* CsRbNbF6 in P-31c, trigonal: DFT (r2SCAN) magnetic moment 0.11 μB per atom